Computed values

Crystal  Space group  Method  Single-axis r.m.s. atomic displacement √⟨u²⟩ of F at T = 298 K (r2SCAN with Hubbard U) [Å]  F phonon band center from r2SCAN+U [cm-1]
tetragonal NaSr₂UF₈  I4/mmm  harmonic phonons (r2SCAN+U, with PBEsol+U's Born charges)  0.109  249.5